Simulation summary

tetragonal Ta5Cr4Fe in P4/mmm, No. 123 / r²SCAN / tantalum 5d density of states at the Fermi energy per eV per tantalum atom: 0.36 / chromium 3d density of states at the Fermi energy per eV per chromium atom: 0.79 / iron 3d density of states at the Fermi energy per eV per iron atom: 0.35
Nb5Rh4Pd in P4/mmm / r²SCAN / niobium 4d density of states at the Fermi energy per eV per niobium atom: 1.01 / rhodium 4d density of states at the Fermi energy per eV per rhodium atom: 0.43 / palladium 4d density of states at the Fermi energy per eV per palladium atom: 0.25
orthorhombic ZrSbSe in Immm, No. 71 / r²SCAN / zirconium 4d density of states at the Fermi energy per eV per zirconium atom: 0.28 / antimony 5s density of states at the Fermi energy per eV per antimony atom: 0.005 / antimony 5p density of states at the Fermi energy per eV per antimony atom: 0.15 / selenium 4p density of states at the Fermi energy per eV per selenium atom: 0.070
orthorhombic La6Au2Zn in Immm, No. 71 / r²SCAN / lanthanum 5d density of states at the Fermi energy per eV per lanthanum atom: 1.34 / lanthanum 4f density of states at the Fermi energy per eV per lanthanum atom: 0.15 / gold 5d density of states at the Fermi energy per eV per gold atom: 0.091 / zinc 3d density of states at the Fermi energy per eV per zinc atom: 0.019
tetragonal Dy5Tl3 in I4/mcm, No. 140 / r²SCAN / dysprosium 5d density of states at the Fermi energy per eV per dysprosium atom: 0.66 / thallium 6s density of states at the Fermi energy per eV per thallium atom: 0.013 / thallium 6p density of states at the Fermi energy per eV per thallium atom: 0.22
antifluorite Be2B in Fm-3m, No. 225 / r²SCAN / boron 2p density of states at the Fermi energy per eV per boron atom: 0.42
tetragonal NbRh4Ga5 in P4/mmm, No. 123 / r²SCAN / niobium 4d density of states at the Fermi energy per eV per niobium atom: 0.66 / rhodium 4d density of states at the Fermi energy per eV per rhodium atom: 0.35 / gallium 4s density of states at the Fermi energy per eV per gallium atom: 0.034 / gallium 4p density of states at the Fermi energy per eV per gallium atom: 0.13
orthorhombic La4CoSnSb in Cmcm, No. 63 / r²SCAN / antimony 5p density of states at the Fermi energy per eV per antimony atom: 0.049
tetragonal Ag2PO4 in I4/mmm, No. 139 / r²SCAN / silver 4d density of states at the Fermi energy per eV per silver atom: 0.60 / phosphorus 3p density of states at the Fermi energy per eV per phosphorus atom: 0.016 / oxygen 2p density of states at the Fermi energy per eV per oxygen atom: 0.33
rhombohedral Pt3Se2 in R32, No. 155 / r²SCAN / platinum 5d density of states at the Fermi energy per eV per platinum atom: 0.39 / selenium 4p density of states at the Fermi energy per eV per selenium atom: 0.26
Y3CS2 in C2/m / r²SCAN / yttrium 4d density of states at the Fermi energy per eV per yttrium atom: 0.43 / carbon 2p density of states at the Fermi energy per eV per carbon atom: 0.082 / sulfur 3p density of states at the Fermi energy per eV per sulfur atom: 0.051
monoclinic NiRu2Ir2 in C2/c, No. 15 / r²SCAN / nickel 3d density of states at the Fermi energy per eV per nickel atom: 1.26 / ruthenium 4d density of states at the Fermi energy per eV per ruthenium atom: 1.00 / iridium 5d density of states at the Fermi energy per eV per iridium atom: 0.85
trigonal Ba3Sr2Au4Zn2 in P-3m1, No. 164 / r2SCAN+rVV10 / barium 5d density of states at the Fermi energy per eV per barium atom: 0.91 / strontium 4d density of states at the Fermi energy per eV per strontium atom: 0.60 / gold 5d density of states at the Fermi energy per eV per gold atom: 0.040 / zinc 3d density of states at the Fermi energy per eV per zinc atom: 0.005
orthorhombic Mg3Rh2Ga3 in Cmcm, No. 63 / r²SCAN / rhodium 4d density of states at the Fermi energy per eV per rhodium atom: 0.66 / gallium 4s density of states at the Fermi energy per eV per gallium atom: 0.053 / gallium 4p density of states at the Fermi energy per eV per gallium atom: 0.49
tetragonal La6AuGa in I4/mmm, No. 139 / r²SCAN / lanthanum 5d density of states at the Fermi energy per eV per lanthanum atom: 0.93 / lanthanum 4f density of states at the Fermi energy per eV per lanthanum atom: 0.11 / gold 5d density of states at the Fermi energy per eV per gold atom: 0.14 / gallium 4s density of states at the Fermi energy per eV per gallium atom: 0.035 / gallium 4p density of states at the Fermi energy per eV per gallium atom: 0.51
orthorhombic Sc3Ag9Zn2 in Immm, No. 71 / r²SCAN / scandium 3d density of states at the Fermi energy per eV per scandium atom: 1.43 / silver 4d density of states at the Fermi energy per eV per silver atom: 0.053 / zinc 3d density of states at the Fermi energy per eV per zinc atom: 0.007
rhombohedral Ba3Rh2IrO9 in R-3m, No. 166 / r²SCAN / barium 5d density of states at the Fermi energy per eV per barium atom: 0.061 / rhodium 4d density of states at the Fermi energy per eV per rhodium atom: 0.94 / iridium 5d density of states at the Fermi energy per eV per iridium atom: 1.02 / oxygen 2p density of states at the Fermi energy per eV per oxygen atom: 0.32
orthorhombic BaCuSb3 in Cmcm, No. 63 / r2SCAN+rVV10 / barium 5d density of states at the Fermi energy per eV per barium atom: 0.26 / copper 3d density of states at the Fermi energy per eV per copper atom: 0.13 / antimony 5s density of states at the Fermi energy per eV per antimony atom: 0.057 / antimony 5p density of states at the Fermi energy per eV per antimony atom: 0.47
tetragonal Cu3SiSe4 in I-42m, No. 121 / r²SCAN / copper 3d density of states at the Fermi energy per eV per copper atom: 0.75 / silicon 3p density of states at the Fermi energy per eV per silicon atom: 0.048 / selenium 4p density of states at the Fermi energy per eV per selenium atom: 0.74
YZrCu4Si4 in P4/mmm / r²SCAN / yttrium 4d density of states at the Fermi energy per eV per yttrium atom: 0.46 / zirconium 4d density of states at the Fermi energy per eV per zirconium atom: 0.71 / copper 3d density of states at the Fermi energy per eV per copper atom: 0.060 / silicon 3p density of states at the Fermi energy per eV per silicon atom: 0.14
orthorhombic BaAu2Al in Pnma, No. 62 / r²SCAN / barium 5d density of states at the Fermi energy per eV per barium atom: 0.55 / gold 5d density of states at the Fermi energy per eV per gold atom: 0.063 / aluminum 3p density of states at the Fermi energy per eV per aluminum atom: 0.54
cubic Cs2PdAt6 in Fm-3m, No. 225 / r2SCAN+rVV10 / palladium 4d density of states at the Fermi energy per eV per palladium atom: 0.15 / astatine 6p density of states at the Fermi energy per eV per astatine atom: 0.47
trigonal Mn2Pd3Sb in P-3m1, No. 164 / r²SCAN / manganese 3d density of states at the Fermi energy per eV per manganese atom: 0.23 / palladium 4d density of states at the Fermi energy per eV per palladium atom: 0.20 / antimony 5s density of states at the Fermi energy per eV per antimony atom: 0.092 / antimony 5p density of states at the Fermi energy per eV per antimony atom: 0.45
tetragonal SrLa2Au2 in P4/mbm, No. 127 / r²SCAN / strontium 4d density of states at the Fermi energy per eV per strontium atom: 1.14 / lanthanum 5d density of states at the Fermi energy per eV per lanthanum atom: 1.72 / lanthanum 4f density of states at the Fermi energy per eV per lanthanum atom: 0.18 / gold 5d density of states at the Fermi energy per eV per gold atom: 0.069